Crystal & Symmetry & Theory & Remark & Formation energy [eV per atom] \\
\hline
AuLaScSi$_{2}$ & I$\bar{4}$m2 & LAK & doubtful: it includes the strain energy of another functional's geometry & -0.72 \\